Calculated properties

[PBE] magnesium yttrium antimonide MgY2Sb2 (space group #127): formation energy from the elements = -0.84 eV/atom
[r2SCAN] Sr8H8Br7Cl (space group #12), close dopant pair: closest separation of the Cl atom pair = 3.765 Å
[PBEsol] w-BN (space group P63mc), O substituting for N, 1 in 18: a = 2.548 Å, c-axis length = 4.213 Å, avg. dopant–NN distance (4 neighbors) = 1.664 Å, relative change in volume per atom = 0.609 %
[PET-OMat-S (machine-learned potential)] LuCoTeSe (space group #156), (11-20) facet, 7.5-Å-thick slab: surface formation energy = 0.58 J m-2